DFT results

Calculations on HfZrSnTe₆ in #156 with rVV10 (remark: without LO-TO splitting) yield a highest zone-center phonon frequency of 200 cm-1.

Calculations on ordered Mg₀.₅Cd₀.₅Se in #115 with HSE06 yield a calculated band gap of 2.37 eV.